Computed values

WC gives the (112̄0) WC-type hafnium monosulfide surface (8.4 Å thick layer) (remark: doubtful: it includes the strain energy of another functional's geometry) a surface energy of 2.10 J/m².
r²SCAN+rVV10+SOC predicts that the (0 1 0) tetragonal IrGaAl₄ surface in I4₁/amd (4.2 Å thick layer) (remark: doubtful: it includes the strain energy of another functional's geometry) has a surface energy of 1.53 J/m².
SOGGA gives the (1 0 1) tetragonal Y₅RhAu₄ surface in P4/mmm (10.3 Å thick layer) (remark: doubtful: it includes the strain energy of another functional's geometry) a surface energy of 1.44 J/m².
vdW-DF2 gives the (1 1 0) monoclinic Nb₃W₄Mo₄ surface in C2/m (8.9 Å thick layer) (remark: doubtful: it includes the strain energy of another functional's geometry) a surface energy of 2.48 J/m².
DFT-HSE06 predicts that the (1 0 0) tetragonal LaRuIrP₂ surface in P4/nmm (6.3 Å thick layer) (remark: doubtful: it includes the strain energy of another functional's geometry) has a surface energy of 1.63 J/m².
DFT-PBEsol predicts that the (112̄0) surface of trigonal lutetium oxyselenide (Lu₂O₂Se) in P3̄m1 (5.6 Å thick layer) has a surface energy of 1.26 J/m².
DFT-r2SCAN gives the (010) surface of K2Li3Br5 in C2/m (6.3 Å film) a surface energy of 0.26 J/m².
DFT-r2SCAN gives the (1 0 0) tetragonal CaLa₂ThN₄ surface in I4/mmm (5.1 Å thick layer) a surface energy of 0.62 J/m².